DFT results

NiSi2 (C2/m) by r2SCAN meta-GGA → avg. NN distance at the Ni site (9 neighbors) 2.408 angstrom